When V_O + H near the interface of a-SiO2 on a-InGaZnO4 (a-SiO2 side of interface 2, d = 5.6 Å) is calculated with TASK (remark: one site in one model; shallow levels aren't counted; the passivant doesn't stay bonded at the defect), the most stable defect charge state with the Fermi energy at the amorphous InGaZnO4 valence-band edge is 3 e and the defect charge state with the Fermi level at the conduction band edge of amorphous InGaZnO4 is 1 e.